First-principles data

DFT (r2SCAN) predicts that NpOs2U3 (Cm, monoclinic) has a magnetization M of 0.0 μ_B/atom.
r2SCAN+U+rVV10 gives Br6CrCs2 (Fm-3m, cubic) a magnetization M of 0.0 μ_B/atom.
DFT (r2SCAN) gives EuH4N12P6 (Fmm2, orthorhombic) a magnetization M of 0.3 μ_B/atom.
r2SCAN+U gives FrMnO8Se2 (C2/m, monoclinic) a magnetization M of 0.0 μ_B/atom.
r2SCAN+rVV10 gives C10H10Cl5FeN2 (Ama2, orthorhombic) a magnetization M of 0.0 μ_B/atom.
r2SCAN+U+rVV10 predicts that Br8CsMnTl2 (P2/m, monoclinic) has a magnetization M of 0.3 μ_B/atom.
DFT (r2SCAN) gives F6PbRb2Tl (C2, monoclinic) a magnetization M of 0.0 μ_B/atom.
DFT (r2SCAN) gives IrNiS4V (Imma, orthorhombic) a magnetization M of 0.0 μ_B/atom.
DFT (r2SCAN) gives AlCu2Ni5 (I4/mmm, tetragonal) a magnetization M of 0.2 μ_B/atom.
DFT (r2SCAN) gives Hf2MnS4 (C2/m, monoclinic) a magnetization M of 0.0 μ_B/atom.
DFT (r2SCAN) predicts that Fe4Ni3 (P-1) has a magnetization M of 1.9 μ_B/atom.
DFT (r2SCAN) gives F6K2PdTl (C2/m, monoclinic) a magnetization M of 0.0 μ_B/atom.
DFT (r2SCAN) predicts that Bi2MnO8Pt (Cmmm, orthorhombic) has a magnetization M of 0.0 μ_B/atom.
r2SCAN+rVV10 predicts that NiSbSe4 (P2/m, monoclinic) has a magnetization M of 0.0 μ_B/atom.
r2SCAN+rVV10 predicts that Ce2PaRb2Se6 (C2/m, monoclinic) has a magnetization M of 0.1 μ_B/atom.
r2SCAN+U gives Ag2CrF9K3 (P-3m1, trigonal) a magnetization M of 0.3 μ_B/atom.